Compound  System  Method  Remark  Result
H2S adsorption complex on clean Mo(110)  coverage 0.89 per nm², intact  r²SCAN+rVV10  at best metastable, as a reacted form is lower in r2SCAN+rVV10  shortest bond from adsorbate S to surface Mo 2.45 Å; largest Δd(S-H) on adsorption 0.023 Å
EtSH adsorbed on bare β-Mo2N(001)  coverage 0.69 per nm², intact  rev-vdW-DF2  the surface is metastable, as it has a lower form; at best metastable, as a reacted form is lower in r2SCAN+rVV10  shortest bond from adsorbate S to surface Mo 2.52 Å